- H–Si(100)(2×1) with one Si–H bond per dimer atom, band of the C-H stretch of CH2 bonded to C and N (the lower in wavenumber of 2 such; 2 modes per cell) at the reacting site after the step Si-H* + Hf(NEtMe)4 → Si-Hf(NEtMe)3* + HNEtMe, slab model with a cell area of 1.2 nm²: DFT-PBEsol (remark: the product may have lower forms) intensity-weighted average harmonic wavenumber 2872 cm^-1
- β-Si<sub>3</sub>N<sub>4</sub>(0001) with surface densities of 6.0 nm⁻² for NH<sub>2</sub> and 6.0 nm⁻² for NH, band of the N-C stretch of CH3 bonded to N (mixed with the skeletal bend at N bonded to two C and Hf; the highest in wavenumber of 3 such; one mode per cell) at the reacting site after the step N-H* + Hf(NEtMe)4 → N-Hf(NEtMe)3* + HNEtMe, slab model with a cell area of 1.5 nm²: r2SCAN+rVV10 (remark: such values missed their lab check in r2SCAN+rVV10; the product may have lower forms) ν̃_harm 1131 cm^-1
- bare α-quartz SiO2(0001), closed by siloxane bridges, gain peak (mostly the rock of CH3 bonded to N; the 3rd highest in wavenumber of 3 such) in the infrared difference spectrum (after less before, reacting groups only, field normal to the surface, 20 cm-1 line width) of the step Hf(NEtMe)4 → Hf(NEtMe)3* + NEtMe*, slab model with a cell area of 1.4 nm²: r2SCAN+rVV10 (remark: such values missed their lab check in r2SCAN+rVV10; the product may have lower forms) ν̃_harm 1099 cm^-1
- (-111) facet of monoclinic HfO<sub>2</sub> hydroxylated to 2.3 terminal and 2.3 bridging OH sites per nm², band of the torsion of OH bonded to Hf (mixed with the bend of OH bonded to Hf; the higher in wavenumber of 2 such; one mode per cell) at the reacting site after the step O-H* + HfI4 → O-HfI3* + HI, slab model with a cell area of 1.3 nm²: DFT-PBEsol (remark: such values missed their lab check in r2SCAN+rVV10; the product may have lower forms) ν̃_harm 541 cm^-1